Computed values

With r2SCAN+rVV10, we obtain for the reaction In-O + NH3 → In-NH2 + H-O of one molecule with one In-O bond in amorphous InGaZnO₄ network (at one 2.19 Å bond picked as typical, with the attacked In bonded to 6 O, and the leaving O to 4 In at angles of 108°, 112° and 139° to the bond, in the product) (remark: a learned potential made the glass; other bonds change too; the attacked bond doesn't fully break) an In–O distance for the scissile bond (attacked to departing atom) of 2.51 Å, an interatomic distance from the attacked In center to the N of the reacting molecule of 2.12 Å, a N(molecule)–H(transferred) distance of 3.26 Å and a r(leaving O···transferred H) of 0.97 Å.